First-principles data

[WC] SrPdP (P6_3/mmc): density of states within about 0.2 eV of the Fermi energy = 0.589 states/eV per atom
[vdW-DF-cx] SnGe2SeTe2 (I4/mmm) (remark: doubtful: the gap is so narrow that the bands may be crossed or inverted): calculated smallest direct gap = 0.076 eV